We ran PBEsol on Li3MgPb4 [Im-3m] and found that its logarithmic mean energy of the phonons that couple, with spin-orbit coupling is 5.4 meV, its London penetration depth without defects, with spin-orbit coupling is 43 nm, its coherence length without defects, with spin-orbit coupling is 154 nm, its spread of the superconducting gap over the Fermi surface, with spin-orbit coupling is 28 % and its product of λ and the phonons' mean square energy, with spin-orbit coupling is 100 meV².